Calculated properties

According to r2SCAN, a (001)-oriented tetragonal Co2ZnGa surface [I4/mmm] (top layer a half-occupied layer of Co, then ZnGa) has a moment within spheres of topmost atoms (Co) of 1.82 μB. At the HSE06 level, interstitial Ta in cubic Sc2O3 [Ia-3] shows a zero phonon line (electron capture at charge +5) of 3.07 eV, a relaxation energy (electron capture at charge +5) of 1.08 eV, a mean phonon energy (electron capture at charge +5) of 67 meV, a lower bound on the Huang Rhys factor (electron capture at charge +5) of 16.1, a classical barrier to nonradiative capture (electron capture at charge +5) of 0.92 eV and an emission peak if radiative (electron capture at charge +5) of 1.99 eV. According to r2SCAN, a (010)-oriented orthorhombic Ta3WIr4 surface [Pmmm] (top layer TaWIr2, then Ta2Ir2) has a work function of 4.69 eV. At the r2SCAN+rVV10 level, the (001) surface plane of monoclinic HfSe3 (hafnium triselenide) [P21/m] (top layer 2 Se, then Hf) shows a calculated gap at face of 0.52 eV.